DFT results

crystal	system	method	remark	result
low-density non-crystalline SiO2	one N2 molecule, in the limiting constriction of one cell, whose centre lies 2.66 Å from the nearest atom of the undistorted network, shortest contact 2.74 Å for N···O	transition-state theory on r²SCAN+rVV10	not checked against measurements; the glass is a bond-switching model; what the saddle joins is unconfirmed; the barrier is only a lower bound for its path; one of the path's saddles is unconfirmed, so the barrier may be too low; uncertain by an order of magnitude or more; a real film may be far more permeable	common logarithm of that cell's permeation coefficient in mol/(m s Pa) for a dilute gas at 25 °C -13.4; common logarithm of that cell's permeation coefficient in mol/(m s Pa) for a dilute gas at 200 °C -13.6; common logarithm of that cell's permeation coefficient in mol/(m s Pa) for a dilute gas at 400 °C -13.6; common logarithm of that cell's permeation coefficient in mol/(m s Pa) for a dilute gas at 900 °C -13.5
porous organosilicate glass (SiCOH) with two methyl groups to three Si (modelled as Si27C18O45H54)	one H2O molecule	transition-state theory on rev-vdW-DF2 on r²SCAN+rVV10 geometries	the same calculation in r2SCAN+rVV10 missed its lab check on average over such films; the glass is a bond-switching model; uncertain by an order of magnitude or more; a real film may be far more permeable; in some cells one of the path's saddles is unconfirmed, so the barrier may be too low, or a lower path may be missing	log10 permeability in mol/(m s Pa) at 200 °C (dilute-gas limit, median of 5 cells) -11.9; log10 permeability in mol/(m s Pa) at 400 °C (dilute-gas limit, median of 5 cells) -12.3
hydrogenated amorphous silicon carbonitride (SiCN:H) with 39% H (modelled as Si36N22C28H54)	one N2 molecule	transition-state theory on rev-vdW-DF2 on r²SCAN+rVV10 geometries	not checked against measurements; the glass is a bond-switching model; uncertain by an order of magnitude or more; a real film may be far more permeable; in some cells the top is approximate, as no saddle converged, or a lower path may be missing	log10 permeability in mol/(m s Pa) at 25 °C (dilute-gas limit, median of 5 cells) -25.5; log10 permeability in mol/(m s Pa) at 200 °C (dilute-gas limit, median of 5 cells) -21.6; log10 permeability in mol/(m s Pa) at 400 °C (dilute-gas limit, median of 5 cells) -19.5